PdCuZn (P4mm) / r²SCAN / total magnetic moment per atom: 0.00 μB/atom
Sr2YbIn2H2 (I4/mmm) / r²SCAN / total magnetic moment per atom: 0.00 μB/atom